Calculated properties

formula, space group, theory, ωp [eV], rms Fermi velocity ⟨v_F²⟩^(1/2) [×10⁵ m/s], ρλ [×10⁻¹⁶ Ω m²], minimum unscreened plasma frequency [eV], maximum plasma energy ħω_p [eV], best-axis ρλ [×10⁻¹⁶ Ω m²]
orthorhombic PtRh3V12, #47, r2SCAN meta-GGA, 3.40, 2.98, 13.6, 3.30, 3.47, 13.2